DFT results

- Fr2PdPtH4 (Amm2): DFT-r2SCAN (remark: doubtful) avg. distance from Pd to its 4 NNs 1.960 Å